Compound  Space group  System  Functional  Remark  Result
bare Pt(111) surface  -  reaction F* + H* → HF (ligand's removal by adsorbed hydrogen; following HF → F* + H*), 1.07 nm² cell  RPBE//r2SCAN+rVV10  not checked against measurements; its electronic state is in doubt  ΔE_rxn (separated products) -0.75 eV; ΔE_rxn (adsorbed products, before desorption) -0.70 eV; desorption energy of the gaseous product -0.05 eV
Al₃Sc  Pm-3m  L12 structure, in tension along [211], other stresses relaxed  DFT-r2SCAN  -  ΔV/V0 at 15% tensile strain 9.9 %
Al₀.₇₅Sc₀.₂₅N in the flat-layer P6_3/mmc-type hexagonal structure (planarity imposed), cation sites 6.25% occupied by Zr and 2.08% vacant for charge neutrality  -  clamped to the wurtzite phase's (0001) plane at 0% biaxial strain, one quasi-random Al32Sc12Zr3N48 cell  HSE06 on r2SCAN+rVV10 geometries  this method missed its lab check  theoretical energy band gap (counting any defect levels) 2.66 eV
Si₄O₅N₂ (amorphous)  -  one Cl2 molecule, at one cell's bottleneck, in a ring of 7 Si, 3 N and 4 O atoms, centred 2.13 Å from the nearest atom of the undisturbed glass, closest contact Cl to O 2.57 Å  r2SCAN+rVV10  not checked against measurements; a learned potential made the glass; for the intact gas, which may also react with the glass  gas permeation barrier, taken as the maximum insertion energy along the easiest path through the glass with respect to the free gas 4.25 eV; diffusion activation energy ED (maximum along the most favourable pathway through the glass, measured from the most stable site) 4.21 eV; ZPE-corrected minus uncorrected permeation barrier 0.06 eV
monoclinic Hf₀.₅Zr₀.₅O₂, space group P21/c, with Ga on 9.38% and P on 9.38% of cation sites  -  stress-free, one quasi-random Hf13Zr13Ga3P3O64 cell  DFT-r2SCAN  not checked against measurements  minimum pseudocubic lattice parameter 5.093 angstrom; bpc (apc ≤ bpc ≤ cpc) 5.205 angstrom; longest cell edge in the pseudocubic setting 5.371 angstrom
alpha-Al₂O₃  R-3c  La_Al-C_Al pair, charge +2, C1 symmetry, local vibrational mode: the highest of 3  DFT-r2SCAN  its lab check passed, but had no case like this  ω_harm 1440 cm⁻¹; harmonic vibrational wavenumber after ¹²C → ¹³C isotopic substitution of the defect's C 1398 cm⁻¹
amorphous oxide with a metal composition of In:Ga:Zn = 5:1:3  -  O atom (bonded to 3 In and 1 Zn; 2.88 Å from the defect) at an O vacancy (charge +2; the missing O was bonded to 2 In and 2 Zn; nearest metals Zn at 2.4 Å, In at 2.6 Å, Zn at 2.6 Å, In at 2.7 Å and In at 3.3 Å)  DFT-r2SCAN  not checked against measurements; a learned potential made the glass; includes a lasting rearrangement of the glass; without the cell's charged background, about 0.2 eV higher per unit of positive charge; with the core hole its sign may differ  O 1s BE shift (initial state only) vs. mean O BE of the defect-free film 0.37 eV; ΔEB(O 1s, initial state) with respect to the same site in the defect-free cell 0.11 eV
OH-covered a-SiO₂ with 4.1 OH sites per nm²  -  reaction O-H* + O-Nb(OEt)4* → (O)2Nb(OEt)3* + EtOH (later ligand exchange; following O-H* + Nb(OEt)5 → O-Nb(OEt)4* + EtOH; the grafted Nb is bonded to one O and one OH of the surface), 1.45 nm² cell  HSE06-D3(BJ)//r2SCAN+rVV10  r2SCAN+rVV10 missed its lab check on barriers; one patch of a glass that a learned potential made  barrier height ΔE‡ 0.34 eV; transition-state energy relative to the adsorbed products 0.92 eV; maximum rise in energy from any state to a later one on the full reaction and desorption profile 1.32 eV
4H-SiC  -  Sc_Si-O_C pair, on the hexagonal site of C and the quasi-cubic site of Si, net spin 0 μB at charge +1 and 1 μB at charge 0  HISS  this method missed its lab check  (0/+) thermodynamic transition level above the valence band edge 2.78 eV; (0/+) thermodynamic transition level below the conduction band edge 0.90 eV
an O vacancy near the interface of Al2O3 on As-terminated In0.5Ga0.5As(001)  -  3.6 Å into the amorphous Al2O3 from interface 2, the lower As-terminated (001) face of In0.5Ga0.5As against Al2O3, at a site bonded to 3 Al  DFT-r2SCAN  one site in one model; shallow levels aren't counted; includes a wider rearrangement of the stack; a lower structure may be missing  q (E_VBM ≤ EF ≤ E_CBM, In₀.₅Ga₀.₅As) 2 e
gas-phase reaction MoCp2 + Si(OH)2(OSiH3)2 → MoH(OSi(OH)(OSiH3)2)Cp2  -  second reactant: a molecular model of a geminal silanol; surface modeled: silica  PW6B95-D3(BJ)//ωB97X-D3(BJ)  not checked against measurements  ΔH_rxn at 298 K -132.8 kJ mol⁻¹
amorphous oxide with a metal composition of In:Ga:Zn = 1:4:1  -  O atom (neighbours Ga at 1.91 Å (which has 4 O), In at 2.15 Å (6 O), In at 2.18 Å (6 O), In at 2.41 Å (6 O)), defect-free, quenched sample 4, 1 eV broadening, energy scale calibrated to ZnO's measured peak  r2SCAN with a full core hole  such values missed their lab check; a learned potential made the glass  oxygen K-edge photoabsorption onset (defined by σ reaching 0.25 Mb) 532.32 eV; center of mass of the O K-edge XAS spectrum between 528 and 548 eV 538.34 eV; O K-edge XANES peak energy (peak 1 of 2) 533.8 eV; O K-edge XAS peak position (peak 2 of 2) 538.5 eV
the gas-phase protolysis Cu(dmap)2 + CH3OH → Cu(CH3O)(dmap) + Hdmap  -  Hdmap: 1-dimethylamino-2-propanol, dmap: 1-dimethylamino-2-propoxide  transition-state theory with Eckart tunneling on r2SCAN-D4//ωB97X-D3(BJ)  the same calculation in ωB97M-V missed its lab check on rates; in ωB97M-V at 300 °C it's limited by the products' separation, so only an upper bound; overstated, as the saddle lies below the reactants  log10 k at 100 °C (high-pressure limit, k in cm³ molecule⁻¹ s⁻¹) -19.1; log10 k at 200 °C (high-pressure limit, k in cm³ molecule⁻¹ s⁻¹) -16.5; log10 k at 300 °C (high-pressure limit, k in cm³ molecule⁻¹ s⁻¹) -15.0; log10 k at 400 °C (high-pressure limit, k in cm³ molecule⁻¹ s⁻¹) -14.5
a-In-Ga-Zn-O (In:Ga:Zn = 4:1:1) containing an H_i defect  -  charge +1, as a hydroxyl whose O is bonded to Ga at 2.12 Å, In at 2.19 Å, In at 2.29 Å, with the next O 1.74 Å from H  DFT-r2SCAN  a learned potential made the glass; this method's wavenumbers just missed their lab check  O-H stretching frequency in the harmonic approximation 3297 cm⁻¹; interatomic distance of the O–H bond 0.986 angstrom; net atomic charge of H from Bader analysis 0.63 e
the reaction Ru(acac)3* → Ru(CH3C(O)CHC(CH2)O)(acac)2* + H* on Ru(10-15) precovered with 1.2 acac per nm²  -  1.69 nm² cell, acac: acetylacetonate  optB88-vdW//rev-vdW-DF2  the same calculation in rev-vdW-DF2 missed its lab check on clean surfaces' barriers  activation energy from the adsorbed reactant 0.37 eV; ETS − E(gas-phase reactant) -4.19 eV; ΔETS relative to the clean surface (gas-phase reference for both) 0.88 eV
Sb-for-Si substitution at a Si dangling bond with three N back-bonds near the interface of Si₃N₄ on polar GaN surfaces  -  5.1 Å into the amorphous Si3N4 from interface 2, the N face, (000-1), of GaN against Si3N4  DFT-HSE06  one site in one model; a metastable level; involves a charge at which the stack's own anions bond to each other; the carrier is trapped on other atoms nearby; this method missed its lab check  +2/+1 trap level above the GaN valence band edge 1.18 eV; +2/0 trap level above the GaN valence band edge 1.05 eV